Calculated properties

1. YbPd3B2 (ytterbium palladium boride) (#191): TPSS volume per atom 13.6 Å³ per atom